Simulation summary

Nb2TaTiC4 [I-4m2] by r²SCAN -> mean density of states in a window of roughly ±0.2 eV centred on EF 0.316 states/eV per atom, G_Hill 224.8 GPa, Young's modulus (Voigt–Reuss–Hill average) 542.7 GPa, c11 676.3 GPa, c12 123.1 GPa, c13 125.3 GPa
SnCuNi [I4mm] by PBEsol -> mean density of states in a window of roughly ±0.2 eV centred on EF 0.380 states/eV per atom, avg. Fermi velocity vF 7.312 10⁵ m/s, G_Hill 32.31 GPa, Young's modulus (Voigt–Reuss–Hill average) 89.90 GPa, c11 148.5 GPa, c12 130.5 GPa